DFT results

We ran r2SCAN (our DFT code, four layers) on the monolayer Re/W(110) surface with adsorbed oxygen and found that its energy of adsorption of oxygen at 1/4 ML surface coverage is -3.62 eV.
We ran r2SCAN (VASP, four layers) on oxygen on a monolayer of Rh on Ir on Rh(111) at -2.5% strain and found that its energy of adsorption of oxygen at 1/4 ML surface coverage is -2.07 eV and its perpendicular O–substrate stretch at θ = 1/4 ML is 525 1/cm.
When the monolayer Fe/Ni(111) surface with adsorbed oxygen is calculated with the mean of r2SCAN and BEEF-vdW, the energy of adsorption of oxygen at 1/4 ML surface coverage is -3.15 eV, the energy of adsorption of additional oxygen from 1/4 up to 1/2 monolayer coverage is -2.03 eV, the incremental adsorption energy of O from 1/2 to 1 ML coverage is -1.20 eV, the Φ(1/4 ML) − Φ(clean) is 0.54 eV, the perpendicular O–substrate stretch at θ = 1/4 ML is 532 1/cm and the energy change on swapping the surface and subsurface layers under oxygen is 0.25 eV atom⁻¹.
When O/Ir(1 ML)/Pd(111) (ε = +0.5%) is calculated with HSE06 (our DFT code, free layers: 2, k points: 12, layers: 4, spin orbit: True), the energy of adsorption of oxygen at 1/4 ML surface coverage is -2.51 eV and the Φ(1/4 ML) − Φ(clean) is 0.27 eV.
When O* on Pt_ML/Ag/Pt(111) is calculated with BEEF-vdW (VASP, free layers: 2, k points: 12, layers: 4, spin orbit: False), the energy of adsorption of oxygen at 1/4 ML surface coverage is -0.89 eV and the perpendicular O–substrate stretch at θ = 1/4 ML is 440 1/cm.
We ran r2SCAN (VASP, free layers: 3, k points: 12, layers: 7) on oxygen adsorbed on Ir(111) strained by +1.3% and found that its energy of adsorption of oxygen at 1/4 ML surface coverage is -1.80 eV and its Φ(1/4 ML) − Φ(clean) is 0.19 eV.
We ran RPA (VASP, free layers: 2, k points: 12, layers: 4) on oxygen on a monolayer of Pt on Cu on Pd(111) and found that its energy of adsorption of oxygen at 1/4 ML surface coverage is -0.75 eV and its energy of adsorption of additional oxygen from 1/4 up to 1/2 monolayer coverage is -0.15 eV.
We ran HSE06 (our DFT code, free layers: 2, k points: 12, layers: 4) on O_ads on Ru/Os(0001) capped with one monolayer of Rh (strain = +3%) and found that its energy of adsorption of oxygen at 1/4 ML surface coverage is -2.05 eV and its Φ(1/4 ML) − Φ(clean) is 0.52 eV.
When oxygen on a monolayer of Ir on Pt(111) at -3% strain is calculated with BEEF-vdW (Quantum ESPRESSO, free layers: 2, k points: 12, layers: 4), the energy of adsorption of oxygen at 1/4 ML surface coverage is -1.93 eV and the energy of adsorption of additional oxygen from 1/4 up to 1/2 monolayer coverage is -1.42 eV.
When oxygen on a monolayer of Al on Pd(111) is calculated with the mean of r2SCAN and BEEF-vdW, the energy of adsorption of oxygen at 1/4 ML surface coverage is -4.55 eV, the perpendicular O–substrate stretch at θ = 1/4 ML is 435 1/cm and the energy change on swapping the surface and subsurface layers under oxygen is 1.3 eV atom⁻¹.
When oxygen on a monolayer of Hf on Nb on Hf(0001) is calculated with HSE06 (our DFT code, free layers: 2, k points: 18, layers: 4), the energy of adsorption of oxygen at 1/4 ML surface coverage is -6.49 eV.
We ran PET-MAD (a learned potential) on oxygen adsorbed on Re(0001) strained by +1.5% and found that its energy of adsorption of oxygen at 1/4 ML surface coverage is -5.04 eV, its energy of adsorption of additional oxygen from 1/4 up to 1/2 monolayer coverage is -4.84 eV, its incremental adsorption energy of O from 1/2 to 1 ML coverage is -3.91 eV and its perpendicular O–substrate stretch at θ = 1/4 ML is 532 1/cm.
When oxygen adsorbed on W(110) strained by +6% is calculated with the mean of r2SCAN and BEEF-vdW, the energy of adsorption of oxygen at 1/4 ML surface coverage is -4.24 eV, the perpendicular O–substrate stretch at θ = 1/4 ML is 459 1/cm and the energy change on swapping the surface and subsurface layers under oxygen is 0.00 eV atom⁻¹.
We ran r2SCAN (our DFT code, four layers) on oxygen on a monolayer of Re on Ru on Re(0001) at -1% strain and found that its energy of adsorption of oxygen at 1/4 ML surface coverage is -3.74 eV and its perpendicular O–substrate stretch at θ = 1/4 ML is 541 1/cm.
When O_ads on Ir/Mo(110) capped with one monolayer of Tc (strain = -3%) is calculated with the mean of r2SCAN and BEEF-vdW, the energy of adsorption of oxygen at 1/4 ML surface coverage is -5.84 eV, the energy of adsorption of additional oxygen from 1/4 up to 1/2 monolayer coverage is -3.05 eV, the incremental adsorption energy of O from 1/2 to 1 ML coverage is -2.36 eV, the Φ(1/4 ML) − Φ(clean) is -0.03 eV, the perpendicular O–substrate stretch at θ = 1/4 ML is 487 1/cm and the energy change on swapping the surface and subsurface layers under oxygen is 0.61 eV atom⁻¹.
When oxygen on Co(0001) at -3% strain is calculated with the mean of r2SCAN and BEEF-vdW, the energy of adsorption of oxygen at 1/4 ML surface coverage is -2.43 eV, the energy of adsorption of additional oxygen from 1/4 up to 1/2 monolayer coverage is -1.42 eV, the incremental adsorption energy of O from 1/2 to 1 ML coverage is -0.44 eV, the Φ(1/4 ML) − Φ(clean) is 0.83 eV, the perpendicular O–substrate stretch at θ = 1/4 ML is 523 1/cm and the energy change on swapping the surface and subsurface layers under oxygen is 0.00 eV atom⁻¹.
When oxygen on a monolayer of Pd on Pd on Pt(111) is calculated with r2SCAN (VASP, free layers: 2, k points: 16, layers: 4), the energy of adsorption of oxygen at 1/4 ML surface coverage is -1.44 eV.
When O on 2 ML Ir/Ru(0001) under -4.2% strain is calculated with PET-MAD (a learned potential), the energy of adsorption of oxygen at 1/4 ML surface coverage is -2.70 eV, the energy of adsorption of additional oxygen from 1/4 up to 1/2 monolayer coverage is -2.17 eV, the incremental adsorption energy of O from 1/2 to 1 ML coverage is -0.32 eV and the perpendicular O–substrate stretch at θ = 1/4 ML is 575 1/cm.
When O/Re(1 ML)/Pd(111) (ε = +4%) is calculated with BEEF-vdW (Quantum ESPRESSO, free layers: 3, k points: 12, layers: 6), the energy of adsorption of oxygen at 1/4 ML surface coverage is -4.00 eV and the energy of adsorption of additional oxygen from 1/4 up to 1/2 monolayer coverage is -3.71 eV.
We ran r2SCAN (our DFT code) on oxygen on a monolayer of Os on Au(111) at -3% strain and found that its energy of adsorption of oxygen at 1/4 ML surface coverage is -3.89 eV.
We ran BEEF-vdW (VASP, free layers: 2, k points: 12, layers: 4) on oxygen adsorbed on Rh(111) strained by -2% and found that its energy of adsorption of oxygen at 1/4 ML surface coverage is -1.75 eV and its perpendicular O–substrate stretch at θ = 1/4 ML is 478 1/cm.
We ran the mean of r2SCAN and BEEF-vdW on the monolayer Ir/Ag(111) surface with adsorbed oxygen and found that its energy of adsorption of oxygen at 1/4 ML surface coverage is -3.08 eV and its energy change on swapping the surface and subsurface layers under oxygen is 0.77 eV atom⁻¹.
When oxygen on a monolayer of Ni on Cu(111) at -1% strain is calculated with RPA (GPAW, k points: 16), the energy of adsorption of oxygen at 1/4 ML surface coverage is -2.16 eV.
When oxygen adsorbed on Cu(111) strained by +2.7% is calculated with RPA (GPAW), the energy of adsorption of oxygen at 1/4 ML surface coverage is -1.61 eV and the energy of adsorption of additional oxygen from 1/4 up to 1/2 monolayer coverage is -0.22 eV.
When oxygen adsorbed on Fe(110) strained by -2% is calculated with r2SCAN (VASP, four layers), the energy of adsorption of oxygen at 1/4 ML surface coverage is -3.62 eV.
We ran r2SCAN (VASP) on the monolayer Rh/Ag(111) surface with adsorbed oxygen and found that its energy of adsorption of oxygen at 1/4 ML surface coverage is -3.28 eV.
When O_ads on Rh/Ir(111) capped with one monolayer of Mo (strain = +0.8%) is calculated with HSE06 (our DFT code, free layers: 2, k points: 18, layers: 4), the energy of adsorption of oxygen at 1/4 ML surface coverage is -4.45 eV and the Φ(1/4 ML) − Φ(clean) is -0.23 eV.
When the monolayer Zn/Re(0001) surface with adsorbed oxygen is calculated with HSE06 (VASP, free layers: 2, k points: 12, layers: 4), the energy of adsorption of oxygen at 1/4 ML surface coverage is -1.79 eV and the Φ(1/4 ML) − Φ(clean) is 0.59 eV.
When O/Rh(1 ML)/Os(0001) (ε = -1.3%) is calculated with r2SCAN (VASP, four layers), the energy of adsorption of oxygen at 1/4 ML surface coverage is -1.99 eV and the perpendicular O–substrate stretch at θ = 1/4 ML is 524 1/cm.
When O* on Rh_ML/Ru/Rh(111) is calculated with the mean of r2SCAN and BEEF-vdW, the energy of adsorption of oxygen at 1/4 ML surface coverage is -1.82 eV, the energy of adsorption of additional oxygen from 1/4 up to 1/2 monolayer coverage is -1.15 eV and the energy change on swapping the surface and subsurface layers under oxygen is -0.11 eV atom⁻¹.
When oxygen adsorbed on Pd(111) strained by +0.6% is calculated with HSE06 (our DFT code, free layers: 2, k points: 12, layers: 4), the energy of adsorption of oxygen at 1/4 ML surface coverage is -1.39 eV, the energy of adsorption of additional oxygen from 1/4 up to 1/2 monolayer coverage is -0.53 eV and the Φ(1/4 ML) − Φ(clean) is 0.66 eV.
When the O/Os(1 ML)/Ru/Os(0001) system subjected to -1.3% strain is calculated with the mean of r2SCAN and BEEF-vdW, the energy of adsorption of oxygen at 1/4 ML surface coverage is -2.51 eV, the energy of adsorption of additional oxygen from 1/4 up to 1/2 monolayer coverage is -2.08 eV, the incremental adsorption energy of O from 1/2 to 1 ML coverage is -1.37 eV, the Φ(1/4 ML) − Φ(clean) is 0.02 eV, the perpendicular O–substrate stretch at θ = 1/4 ML is 518 1/cm and the energy change on swapping the surface and subsurface layers under oxygen is -0.11 eV atom⁻¹.